Compound; System; Method; Remark; Segregation energy from its most stable site in bulk Cu (negative if bound) (most stable site) [eV]
Σ27 (115)[1-10] symmetric tilt GB in fcc Cu containing Mo; GB solute coverage = 1.0 atoms nm⁻²; r²SCAN; "this method missed its lab check; may depend on the cell's size"; -0.46